DFT (PBEsol) run on barium uranium silver sulfide (Ba2UAg2S5) (C2/m, No. 12) finished: average distance from the Ag site to its 4 nearest neighbors = 2.501 Å
hybrid DFT (HSE06) run on Ag2CdGeS3Se (Cm) finished: average distance from the Ag site to its 4 nearest neighbors = 2.585 Å